Vanadium at a substitutional site in diamond cubic Si (charge -1, spin 1, about Td symmetry, nucleus: Si with 3 Si at 2.34 Å and 1 V at 2.45 Å, 2.45 Å from the atom with the most spin, mean of 4 alike) was studied in PBEsol on HSE06 geometries (remark: the isotropic part lacks core polarization), where its isotropic part of the ²⁹Si hyperfine tensor equals 37.3 MHz and its ²⁹Si anisotropic HFCC A_aniso (A∥ = A_iso + 2A_aniso) equals 1.97 MHz.
Within HSE06 on r²SCAN geometries, an O atom (neighbours Ga at 1.84 Å (which has 3 O), Zn at 2.00 Å (4 O), Zn at 2.04 Å (4 O), Zn at 2.22 Å (4 O); 2.8 Å from the defect) at an O vacancy (charge +1; the missing O was bonded to 1 Ga and 2 Zn; nearest metals Ga at 1.8 Å, Zn at 1.9 Å, Zn at 2.0 Å, Zn at 3.2 Å and Ga at 3.2 Å) in amorphous gallium-zinc oxide (1:5 Ga:Zn) (remark: not checked against measurements; a learned potential made the glass; this form is never the stable one in HSE06) is found to have an isotropic ¹⁷O hyperfine constant a_iso of -55.0 MHz, a smallest-magnitude principal value of the ¹⁷O hyperfine tensor of -41.9 MHz, a ¹⁷O hyperfine coupling Ayy (intermediate-magnitude principal value) of -42.2 MHz and a largest-magnitude ¹⁷O A-tensor principal component of -81.0 MHz.
Within HSE06 on r²SCAN geometries, an O atom (bonded to 3 Ga; 2.77 Å from the defect) at an O vacancy holding one H (charge +1; as H on metal; the missing O was bonded to 1 In, 1 Ga and 2 Zn; nearest metals Ga at 1.9 Å, Zn at 2.4 Å, Zn at 2.5 Å, In at 2.8 Å and Ga at 3.3 Å) in amorphous InGaZnO4 generated with a cooling rate of 270 K/ps (remark: such values missed their lab check; a learned potential made the glass) is found to have a ¹⁷O C_Q of 5.21 MHz.
Within r²SCAN+rVV10, HF on GaN(10-10) with every surface Ga bonded to one F and every surface N bonded to one H (coverage 1.01 per nm², intact) is found to have a distortion energy of the surface on adsorption of 0.08 eV, a distortion energy of the adsorbate, E_dist,ads of 0.02 eV, an adsorbate-surface interaction energy relative to the deformed fragments of -0.72 eV, a nonlocal dispersion contribution to the adsorption energy of -0.09 eV, a change in vibrational zero-point energy (ZPE) due to adsorption of 0.08 eV and a harmonic wavenumber of the highest-frequency adsorbate mode of 3607 cm-1.
An O atom (bonded to 1 In, 2 Ga and 1 Zn at 1.91 to 2.28 Å) in amorphous In-Ga-Zn oxide (In:Ga:Zn = 1:2:1) (defect-free, quenched sample 1) was studied in LAK on r²SCAN geometries (remark: such values missed their lab check; a learned potential made the glass), where its ¹⁷O C_Q equals 2.07 MHz.
Within PBEsol (partly with r²SCAN force constants) + T-matrix and Boltzmann transport, Ti on the Zn site in wurtzite ZnO (P63mc) (charge +2, no free-carrier scattering, 1e20 defects/cm³) (remark: the same calculation in r2SCAN missed its lab check on dopants that give free carriers; the defect's scattering is probably a little low) is found to have a mean phonon-defect scattering rate at 1.5 THz (force-constant perturbation only) of 1.4 ns⁻¹, a mean phonon-defect scattering rate at 2 THz (force-constant perturbation only) of 4.9 ns⁻¹, a mean phonon-defect scattering rate at 3 THz (force-constant perturbation only) of 40 ns⁻¹ and a mean phonon-defect scattering rate at 4 THz (force-constant perturbation only) of 47 ns⁻¹.
Within rev-vdW-DF2, CH3OH(ads) → CH3(ads) + OH(ads) on δ-Ni2Si(100) with Ni termination, axes b < a < c is found to have a d(C–O) at the transition state for the bond being cleaved of 1.91 angstrom, a ν_imag of the transition state (magnitude, slab frozen) of 376 cm-1, a Bader charge on the adsorbate in the transition state (net) of -0.33 e and a ZPE correction to the forward barrier of -0.17 eV.
the gas-phase dissociative electron attachment e⁻ + AuMe(CO) → Au(CO)⁻ + CH3 was studied in r²SCAN-D4//ωB97X-D3(BJ) (remark: not checked against measurements), where its thermochemical threshold at 0 K equals 1.80 eV.